the tetragonal Ti2CoGa(110) surface (P4/mmm) (3.9 Å thick film) was studied in LDA, where its density of states within about 0.2 eV of the Fermi level equals 1.123 states/eV per atom.
Within HISS, orthorhombic Zr3GaO (Cmcm) is found to have a density of states within about 0.2 eV of the Fermi level of 0.373 states/eV per atom.